We ran r2SCAN+rVV10 and r2SCAN on orthorhombic barium dibromide and found that its electron Fröhlich coupling constant is 4.09, its polaron binding energy for electrons is 75 meV, its conduction-band polaron mass is 1.7 m_e and its mean energy of the longitudinal polar phonons is 17 meV.
When trigonal SrRuSbO6 [P312, trigonal] is calculated with r2SCAN (remark: without LO-TO splitting), the highest phonon wavenumber at q = 0 (without LO–TO splitting) is 674 cm^-1.
When KGeH [P21/m] is calculated with r2SCAN+rVV10, the specific isochoric heat capacity c_v at T = 298 K is 0.491 J g⁻¹ K⁻¹.
We ran r2SCAN+U on Ni2InSbO6 [R3] (at 300 K) and found that its lattice thermal conductivity is 13 W m-1 K-1, its isotopically pure κ_ph is 13 W m-1 K-1, its lattice thermal conductivity of a polycrystal with 100 nm grains is 6.6 W m-1 K-1, its lattice thermal diffusivity (D_lat) is 4.7 mm²/s, its C_V per unit volume is 2.86 MJ/(m³ K) and its anharmonic phonon linewidth as a percentage of phonon frequency (weighted by heat capacity) is 1.3.
We ran r2SCAN on BaNb2O6 [Pbam] (remark: without LO-TO splitting) and found that its highest phonon wavenumber at q = 0 (without LO–TO splitting) is 837 cm^-1.
We ran r2SCAN on triclinic KAlSi3O8 [P-1, triclinic] and found that its low-frequency dielectric constant is 5.2. In the lab, it shows a static permittivity of 5.6 (microcline, at 50 Hz).
When hexagonal RbV3O6(SeO3)2 [P63, hexagonal] is calculated with r2SCAN, the energy of the nonpolar reference structure relative to the polar phase is 522 meV atom⁻¹.
We ran r2SCAN+U on CrTiNbO6 [P42nm] (remark: has imaginary modes; without LO-TO splitting) and found that its highest phonon wavenumber at q = 0 (without LO–TO splitting) is 826 cm^-1.
We ran r2SCAN on hexagonal ScRuP [P-62m, hexagonal] and found that its average on-site force constant of Sc is 154 N/m, its average on-site force constant of Ru is 193 N/m and its average on-site force constant of P is 191 N/m.
We ran r2SCAN+U on triclinic Sc2V2O7 [P-1, triclinic] and found that its magnetization is 0.17 T.
When n-type carriers in trigonal CaCd2Sb2 [P-3m1, trigonal] is calculated with HSE06 + SOC, the maximum power factor divided by relaxation time at room temperature is 16 ×10¹⁰ W/(m K² s), the maximum power factor divided by relaxation time at 600 K is 42 ×10¹⁰ W/(m K² s) and the maximum power factor divided by relaxation time at 900 K is 70 ×10¹⁰ W/(m K² s).
When orthorhombic lanthanum orthotellurate [P212121, orthorhombic] is calculated with r2SCAN, the average frequency weighted by the La partial VDOS is 136 cm^-1, the average frequency weighted by the Te partial VDOS is 256 cm^-1 and the average frequency weighted by the O partial VDOS is 415 cm^-1.